r2SCAN, for the best-conducting or the mean polarisation predicts that PdGa5 (space group I4/mcm) has a lowest plasmon excitation energy (polarization-averaged or polarized along the best-conducting direction) of 14.91 eV. r2SCAN, for the best-conducting or the mean polarisation predicts that PtZnAl (space group F$\bar{4}$3m, cubic) has a lowest plasmon excitation energy (polarization-averaged or polarized along the best-conducting direction) of 7.32 eV. r2SCAN+rVV10, for the best-conducting or the mean polarisation gives Mo$_{2}$Si$_{3}$ (space group I4/mmm, tetragonal) a lowest plasmon excitation energy (polarization-averaged or polarized along the best-conducting direction) of 22.09 eV. r2SCAN+rVV10, for the best-conducting or the mean polarisation gives NaCu$_{6}$Se$_{4}$ (space group R$\bar{3}$m, rhombohedral) a lowest plasmon excitation energy (polarization-averaged or polarized along the best-conducting direction) of 1.12 eV.